Simulation summary

[DFT (LDA)] tetragonal Pb2ZrTiO6 (P4mm) (remark: doubtful: it includes the strain energy of another functional's geometry): structural energy difference relative to the I4mm form = -4.39 meV/atom
[PBEsol+D3] Au2AgSn2 (I41/amd) (remark: doubtful: it includes the strain energy of another functional's geometry): enthalpy of formation = 0.01 eV/atom
[DFT-PBE] tetragonal MnFe2Ni9 (P4/mmm), biaxial ε∥ = -1%, (001) plane: DOS near EF (about ±0.4 eV) = 0.812 states/eV per atom, degree of spin polarisation around EF = -33.70 %, max. atomic spin moment ms = 3.152 μ_B
[DFT-PBE] MgCr2Se4 (Fd-3m): net magnetization = 0.86 μB per atom